- FeInI4Br in No. 1: r2SCAN+U+rVV10 theoretical density 4.48 g/cm³, energy relative to competing phases 98 meV/atom
- Sn2Ge5Te2I10 in No. 164: HSE06 computed direct band gap 0.79 eV
- ordered Sr0.5Ca0.5O2 in No. 122: HSE06 computed direct band gap 5.28 eV, theoretical density 3.83 g/cm³, energy relative to competing phases 42 meV/atom
- Cu2HgBr4 in No. 121: r2SCAN+rVV10 net magnetization 0.0 μB/atom